According to ωB97M-V//ωB97X-D3(BJ), the gas-phase dissociative electron attachment e⁻ + c-C4H3F5 → C4H2F5⁻ (SMILES FC1[CH]C(F)(F)C1(F)F) + H (parent molecule: 1,1,2,2,3-pentafluorocyclobutane) (remark: not checked against measurements) has a thermodynamic energy threshold E_thr at 0 K of 1.71 eV.

According to PBE0-D3(BJ)//ωB97X-D3(BJ), the gas-phase dissociative ionization e⁻ + ScCl3(CO) → ScCl3 + CO⁺ + 2 e⁻ (remark: not checked against measurements) has a thermodynamic energy threshold E_thr at 0 K of 14.66 eV.